Calculated properties

DFT (LDA) run on monoclinic SbBiN2O in Cc, +3.6% shear strain between [010] and [001] finished: energy difference ΔE with respect to the unstrained lattice = 1.757 meV/atom, shear stress τ = 0.959 GPa